According to r2SCAN, a (101) slab of tetragonal AlPd2Y3 (space group P4/mmm, #123) (thickness t = 9.9 Å) has a nearest-neighbor distance averaged over all atoms of 2.923 Å, a separation of the film's two opposite outermost atomic planes of 8.659 Å and a separation of the closest pair of atoms of 2.844 Å.
At the r2SCAN level, a (11-20) slab of rhombohedral O3OsTl (space group R-3, #148) (thickness t = 10.7 Å) shows a nearest-neighbor distance averaged over all atoms of 2.016 Å, a separation of the film's two opposite outermost atomic planes of 10.31 Å and a separation of the closest pair of atoms of 1.743 Å.
At the PBEsol level, a (100) slab of Te2Y (roughly 11 Å in thickness, outermost Te sites occupied by S) shows a nearest-neighbor distance averaged over all atoms of 2.930 Å, a thickness d from the bottommost to the topmost atom of 9.778 Å and a minimum distance d_min from a substitution site to any atom in the rest of the slab of 2.585 Å.
According to r2SCAN, a (100) slab of tetragonal PtV7 (space group I4/mmm, #139) (thickness t = 4.2 Å) has a nearest-neighbor distance averaged over all atoms of 2.420 Å, a separation of the film's two opposite outermost atomic planes of 2.053 Å and a separation of the closest pair of atoms of 2.396 Å.